{"formula": "thermal Mo ALD on Mo(111) (MoO2(acac)2/purge/SiH4/purge)", "case": "doses: 10 Pa for 2 s then 100 Pa for 10 s, with 5 s purges, acac: acetylacetonate", "xc": "a mean-field microkinetic model on rev-vdW-DF2 (worse than guessing on published processes)", "remark": "this model missed its lab check; the precursor already loosens a ligand as it lands; the model has no sink for the precursor's carbon, so any that stays limits growth; no growth of Mo, with solid MoSi2 favoured; that may be false, as this functional puts deposition too far uphill; not yet steady", "net Mo growth per cycle (300 °C) [atoms/nm²]": 0.00}
{"formula": "thermal ALD of Mo5Si3 on Si-terminated Mo5Si3(110) from MoO2Cl2, then SiH4", "case": "doses: 10 Pa for 2 s then 100 Pa for 10 s, with 5 s purges", "xc": "a mean-field microkinetic model on RPBE//rev-vdW-DF2 (worse than guessing on published processes)", "remark": "this model missed its lab check; some by-products' volatility is assumed; saturation is unsure, as dense layers rebuild the surface; no growth of Mo5Si3, with solid SiO2 favoured; that may be false, as this functional puts deposition too far uphill; not yet steady", "net Mo growth per cycle (100 °C) [atoms/nm²]": 0.00, "net Si growth per cycle (100 °C) [atoms/nm²]": 0.0060}
{"formula": "MoF6/SiCl4/H2 thermal ALD of MoSi2 on Si-terminated hexagonal MoSi2(10-11)", "case": "doses: 10 Pa for 2 s then 100 Pa for 10 s then 100 Pa for 10 s, with 5 s purges", "xc": "a mean-field microkinetic model on r2SCAN+rVV10//rev-vdW-DF2 (worse than guessing on published processes)", "remark": "this model missed its lab check; saturation is unsure, as dense layers rebuild the surface; no growth of MoSi2; that may be false, as this functional puts deposition too far uphill", "net Mo growth per cycle (100 °C) [atoms/nm²]": 0.00, "net Si growth per cycle (100 °C) [atoms/nm²]": 0.00, "net Mo growth per cycle (200 °C) [atoms/nm²]": 0.00, "net Si growth per cycle (200 °C) [atoms/nm²]": 0.00, "net Mo growth per cycle (300 °C) [atoms/nm²]": 0.00, "net Si growth per cycle (300 °C) [atoms/nm²]": 0.00}